Simulation summary

We ran OFR2 on Zr2CrWTa4C8 [P-1] (ε_biax = +3% in the (001) plane) and found that its calculated energy gap is 0.0 eV.
We ran DFT-HSE06 on Mg2HgZn2S5 [I-4m2] (on the lattice of Mg2HgZn2Se5) and found that its calculated energy gap is 2.1 eV.
We ran DFT-r2SCAN on Ag2HfSeO6 [Fm-3m] (remark: doubtful: two programs disagree under PBEsol) and found that its calculated energy gap is 1.8 eV.
When GdCoPb5 [P4/mmm] is calculated with DFT-HSE06, the calculated energy gap is 0.0 eV.
When BaTiAs2 [P63/mmc] (with the lattice vectors of BaHfAs2) is calculated with DFT-HSE06, the calculated energy gap is 0.0 eV.
We ran GLLB-SC on GeS2 [I-42d] (-1% biaxial strain in the (100) plane) and found that its calculated energy gap is 4.3 eV. In experiments on unstrained GeS2 (phase not stated), the band gap is 3.4 eV.
We ran PBEsol+DMFT on Ti3WCN2 [Imm2] and found that its calculated energy gap is 0.0 eV.
We ran DFT-r2SCAN on Pb2Sn2HgS5 [Cm] (+1.5% biaxial strain in the (001) plane, other dimensions held) and found that its calculated energy gap is 0.8 eV.
When NbVCo6 [P-6m2] is calculated with DFT (LDA), the calculated energy gap is 0.0 eV.
We ran DFT-HSE06 on 2H-MoTe2 (+1.5% equibiaxial strain in (11-20), other strain components zero) and found that its calculated energy gap is 1.2 eV. Measurements on unstrained MoTe2 (2H, P63/mmc) find a band gap of 1.0 eV (indirect, bulk).
When Pt (-3.6% uniaxial strain parallel to [001]) is calculated with DFT-r2SCAN, the calculated energy gap is 0.0 eV. Measurements on unstrained Pt (Fm-3m) find a band gap of 0 eV (a metal, no gap).
When Cs2RuCl5Br [I4mm] (+0.75% uniaxial strain along [100]) is calculated with PBEsol+DMFT, the calculated energy gap is 0.0 eV.